W_Zr in monoclinic ZrO2 (charge 0, spin 1, about C1 symmetry, nucleus: O with 2 Zr at 2.05 to 2.13 Å and 1 W at 2.06 Å, 2.06 Å from the atom with the most spin) was studied in HSE06, where its isotropic hyperfine parameter a for ¹⁷O equals 2.40 MHz, its anisotropic ¹⁷O hyperfine coupling constant b (A∥ = a + 2b) equals -2.74 MHz, its ¹⁷O quadrupolar coupling constant CQ equals -2.89 MHz, its EFG asymmetry parameter η equals 0.22, its N↑ − N↓ in the atom's Voronoi cell equals 0.081 electrons and its atomic s spin population ρs (PAW sphere) equals -0.001 electrons.
The V_O-Zn_Al complex in alpha-Al2O3 (charge +2, spin 1/2, about C1 symmetry, nucleus: O with 3 Al at 1.87 to 2.02 Å and 1 Zn at 2.00 Å, with the most spin) was studied in DD-PBE0 on HSE06 geometries, where its isotropic hyperfine parameter a for ¹⁷O equals -32.9 MHz, its anisotropic ¹⁷O hyperfine coupling constant b (A∥ = a + 2b) equals -36.7 MHz, its ¹⁷O quadrupolar coupling constant CQ equals -4.88 MHz and its N↑ − N↓ in the atom's Voronoi cell equals 0.216 electrons.